crystal & space group & system & method & remark & maximum zone-center phonon frequency (no LO-TO splitting) [cm⁻¹] \\
\hline
Ruddlesden-Popper Ba$_{2}$ZrO$_{4}$ & I4/mmm & biaxially strained by -1.5% in the (001) plane & GGA-PBEsol & without LO-TO splitting & 569 \\
CuBC$_{4}$N$_{4}$ (copper(I) tetracyanoborate) & P$\bar{4}$3m & biaxially strained by -1.2% in the (111) plane & r²SCAN & without LO-TO splitting & 2320 \\